Ga4Se3S in P3m1 (-1.5% biaxial strain in the (0001) plane) was studied in r²SCAN+D3(BJ), where its m_h* (harmonic average over directions) equals 0.385 mₑ, its energy relative to the unstrained structure equals 4.805 meV per atom and its average in-plane stress (tensile positive) equals -2.079 GPa.

monoclinic ScInSi₂O₇ in #12 was studied in PBEsol (remark: doubtful), where its m_h* (harmonic average over directions) equals 2.774 mₑ.

tetragonal SrCaZr₂O₆ in #121 was studied in r2SCAN, where its m_h* (harmonic average over directions) equals 1.067 mₑ.

SnZnS2 in P-6m2 was studied in LDA (remark: doubtful: the gap is so narrow that the bands may be inverted), where its m_h* (harmonic average over directions) equals 0.575 mₑ.

Within r2SCAN, monoclinic InGa₂AlAs₄ in #6 is found to have a m_h* (harmonic average over directions) of 0.149 mₑ.

ilmenite MgSnO₃ (biaxial ε_∥ = -0.5%, (0001) plane) was studied in WC, where its m_h* (harmonic average over directions) equals 1.892 mₑ, its energy relative to the unstrained structure equals 0.599 meV per atom and its average in-plane stress (tensile positive) equals -1.675 GPa.

Sr2ZrTiO6 in Fm-3m (+2% biaxial strain in the (111) plane) was studied in GLLB-SC, where its m_h* (harmonic average over directions) equals 1.568 mₑ.

Within GFN1-xTB (tight binding), monoclinic WMoS₂Se₂ in #6 is found to have a m_h* (harmonic average over directions) of 0.977 mₑ, a Voigt–Reuss–Hill shear modulus of 33.94 GPa, a Young's modulus E in the Hill approximation of 84.20 GPa and a polycrystalline Poisson's ratio ν (Hill average) of 0.240.

Within PBEsol, wurtzite MgTe in P63mc (+1.5% biaxial strain in the (10-10) plane) is found to have a m_h* (harmonic average over directions) of 0.491 mₑ.

ilmenite-type MgGeO₃ was studied in PBE (remark: doubtful), where its m_h* (harmonic average over directions) equals 2.116 mₑ.

Within PBE, W3MoO12 in P4 (-2% biaxial strain in the (001) plane) (remark: doubtful) is found to have a m_h* (harmonic average over directions) of 1.589 mₑ.

Within PBEsol, monoclinic Mg₃CdZn₄O₈ in #6 (-1% [001] uniaxial strain) is found to have a m_h* (harmonic average over directions) of 0.667 mₑ, an energy relative to the unstrained structure of 0.591 meV per atom and a longitudinal stress in uniaxial tension (+) or compression (−) of -1.449 GPa.

trigonal TiSiC₂ in #156 was studied in WC, where its m_h* (harmonic average over directions) equals 0.688 mₑ.

Within vdW-DF-cx, orthorhombic Ga₃P₂N in #36 (uniaxial strain ∥ [001]: +2.4%, transverse dimensions constant) is found to have a m_h* (harmonic average over directions) of 0.268 mₑ, an energy relative to the unstrained structure of 6.457 meV per atom and a longitudinal stress in uniaxial tension (+) or compression (−) of 4.904 GPa.

CdZn3S2Te2 in P-4m2 (+0.8% biaxial strain in the (001) plane) was studied in PBE (remark: doubtful), where its m_h* (harmonic average over directions) equals 0.218 mₑ.

Within RPBE, rhombohedral Mg₂TiSiO₆ in #146 (uniaxial strain ∥ [11̄00]: -3%, transverse dimensions constant) is found to have a m_h* (harmonic average over directions) of 1.624 mₑ, an energy relative to the unstrained structure of 9.894 meV per atom and a longitudinal stress in uniaxial tension (+) or compression (−) of -10.75 GPa.